Calculated properties

With the learned potential PET-MAD, at its own relaxed structure and not DFT's, we obtain for monoclinic TlCuF3 (space group #15) a mean atomic volume of the MLFF-optimized structure of 16.55 Å3/atom, a formation energy ΔEf with structures relaxed and evaluated by a machine-learned interatomic potential of -1.741 eV per atom and a machine-learned force field energy above the hull of competing phases at MLFF-optimised geometries of 114 meV atom⁻¹.
With DFT (r2SCAN), we obtain for monoclinic As2Te2Se (space group #8) a ρ of 4.45 g/cc, a decomposition energy (negative if stable) of 40 meV atom⁻¹ and an E_coh of 2.57 eV per atom.
With r2SCAN+rVV10, we obtain for Pb3HgBr6 (space group P21/m) a volume of 31.2 Å3/atom.
Calculations on monoclinic RbKAuAs (space group #11) with hybrid DFT (HSE06) yield a theoretical min. direct gap of 1.53 eV.
Calculations on orthorhombic BaAuRuO5 (space group #63) with DFT (r2SCAN) yield a volume of 14.2 Å3/atom.
Calculations on FeF2·2H2O (space group Immm) with r2SCAN+rVV10 yield a largest atomic magnetic moment of 3.36 μB, a Js of 0.00 T and an energy by which FM order is favored over the best competing order of -25 meV per magnetic atom.
With DFT (r2SCAN), we obtain for hexagonal FeVN2 (space group #194) a volume of 8.5 Å3/atom.
With DFT (r2SCAN), we obtain for C15 GdPt2 a ρ of 16.08 g/cc, an E_coh of 6.27 eV per atom and a Fermi-level density of states of 0.48 per eV per atom.
With r2SCAN+rVV10, we obtain for orthorhombic UO2(OH)2 (uranyl dihydroxide) (space group #41) a heat of formation of -2.25 eV per atom. Experiment gives UO2(OH)2 (ε, monoclinic) a formation enthalpy of -366 kcal/mol (298 K).
Calculations on monoclinic MnWCl7 (space group #12) with r2SCAN+rVV10 yield a largest atomic magnetic moment of 4.27 μB, a Js of 0.00 T and an energy by which FM order is favored over the best competing order of -5 meV per magnetic atom.
With DFT (r2SCAN), we obtain for Li2MnS3 (space group C2/m) a magnetization M of 0.00 Bohr magnetons per atom.
With DFT (r2SCAN), we obtain for tetragonal CeFe2Si2 (space group #139) a heat of formation of -0.51 eV per atom.